formula & functional & remark & result \\
\hline
BaTiO$_{3}$/SrSnO$_{3}$ heterojunction grown on SrSnO$_{3}$(001) & a dielectric-dependent hybrid with spin–orbit coupling & this method failed a lab check: barrier for electrons & electron barrier from the first layer into the second 0.195 eV \\
P6$_{3}$/mmc BN(0001)/P-3m1 CaMg$_{2}$As$_{2}$(0001) junction & r2SCAN+rVV10 & - & work of separation 0.36 J/m²; shortest distance across 2.88 Å; interface dipole -0.89 eV \\